formula & symmetry & functional & wavelength of the reflectance dip [nm] & dip reflectance [%] \\
\hline
iridium germanide (Ir3Ge7) & Im-3m, No. 229 & DFT (r2SCAN) & 620 & 47 \\
Hf-Ta-W compound HfTaW & Imma, No. 74 & DFT (r2SCAN) & 670 & 52 \\